crystal, symmetry, case, functional, remark, result
GaSb (gallium(III) antimonide), "F-43m, #216", "(100) biaxial tension, equal in-plane strains, zero out-of-plane normal stress", PBEsol, -, mean in-plane Cauchy stress at a biaxial strain of 12% 5.72 GPa; mean in-plane Cauchy stress at a biaxial strain of 14% 5.67 GPa; mean in-plane Cauchy stress at a biaxial strain of 16% 5.13 GPa
TaAl3, I4/mmm, "D022 structure, in biaxial tension in (110), equal strains in the plane, free along its normal", r2SCAN, -, mean in-plane Cauchy stress at a biaxial strain of 0.8% 2.82 GPa; mean in-plane Cauchy stress at a biaxial strain of 2% 6.63 GPa; mean in-plane Cauchy stress at a biaxial strain of 4% 12.0 GPa; mean in-plane Cauchy stress at a biaxial strain of 6% 16.3 GPa; mean in-plane Cauchy stress at a biaxial strain of 8% 19.6 GPa; mean in-plane Cauchy stress at a biaxial strain of 10% 22.0 GPa
CdTe (cadmium(II) telluride), "F-43m, #216", "(100) biaxial tension, equal in-plane strains, zero out-of-plane normal stress", RPBE, past the first instability in r2SCAN, mean in-plane Cauchy stress at a biaxial strain of 20% 5.24 GPa; mean in-plane Cauchy stress at a biaxial strain of 22% 5.72 GPa; mean in-plane Cauchy stress at a biaxial strain of 24% 6.16 GPa; mean in-plane Cauchy stress at a biaxial strain of 26% 6.51 GPa; mean in-plane Cauchy stress at a biaxial strain of 27% 6.62 GPa; mean in-plane Cauchy stress at a biaxial strain of 27.5% 6.59 GPa